Calculated properties

Ni_B in w-boron nitride [P6_3mc] (1 out of 36) was studied in LDA, where its net spin moment of the cell equals 3 μB and its largest spin moment on one atom equals 1.474 μB.

Within PBEsol, S_Cl in tetragonal Cs2AgAuCl2Br4 [I4/mmm] (1 out of 8) (remark: doubtful: the moment doesn't fit the electron count, so bands are partly filled on this k-mesh) is found to have a net spin moment of the cell of 0.500 μB and a largest spin moment on one atom of 0.346 μB.

Within rVV10, neutral Va_Ru in rhombohedral CrRuFeGe [R3m] (calculated in a cell of 32 atoms) (remark: doubtful) is found to have a net spin moment of the cell of 0.434 μB and a largest spin moment on one atom of 1.925 μB.

Within optB88-vdW, neutral Va_C in a sheet of NiCuC4N4 (calculated in a cell of 20 atoms) is found to have a net spin moment of the cell of 2 μB and a largest spin moment on one atom of 0.609 μB.

Within rVV10, Mo_Sb (site 4 of 4) in monoclinic Sb4Te3 [C2/m] (1 out of 24) is found to have a net spin moment of the cell of 2.982 μB and a largest spin moment on one atom of 2.141 μB.

Within PBEsol+U, neutral O_i in monoclinic BaCrSeO6 [C2] (calculated in a cell of 27 atoms) is found to have a net spin moment of the cell of 6 μB and a largest spin moment on one atom of 2.124 μB.

Pb_Al (site 2 of 3) in rhombohedral Ga5Al3As8 [R3m] (1 out of 9) was studied in PBEsol (remark: doubtful), where its net spin moment of the cell equals 0.373 μB and its largest spin moment on one atom equals 0.044 μB.

S_O (site 1 of 2) in rhombohedral Ni2InTaO6 [R3] (1 out of 24) was studied in PBEsol, where its net spin moment of the cell equals 0.000 μB and its largest spin moment on one atom equals 1.414 μB.